With r2SCAN on HSE06 geometries, we obtain for Cl on Si's site in diamond cubic Si (Fd-3m) (charge +2, spin 1/2, about C2v symmetry, nucleus: Si with 4 Si at 2.35 to 2.37 Å, 3.54 Å from the atom with the most spin, mean of 2 alike) a spin-up minus spin-down electron count in the atom's Voronoi cell of 0.009 electrons.